Hf2Sn2S7Se (P3m1), neutral Sn vacancy (next to 3 S and 3 Se), 36-atom cell | HSE06+D3(BJ) | calculated largest eigenvalue gap in the neighborhood of the Fermi level 1.208 eV | calculated energy separation between the highest filled and lowest empty states 1.208 eV
SnTeS₄ (P2/m, no. 10), two-dimensional structure, 1 layer | r2SCAN+D3(BJ)-ATM | electron affinity 5.1 eV
WCl₄ (C2/m, no. 12), neutral tungsten-site vacancy (V_W), 40-atom cell, Cl-rich | GGA-PBEsol (remark: doubtful: it includes the strain energy of another functional's geometry) | energy of formation -0.8 eV
CsCl-type VRu, vanadium-site manganese (Mn_V), 25% Mn | optB86b-vdW | electronic density of states near the Fermi level (within about 0.4 eV) 1.236 states/eV per atom | spin polarization near the Fermi level 0.21 % | total magnetic moment per cell 3.612 μ_B | max. atomic spin moment m_s 3.069 μ_B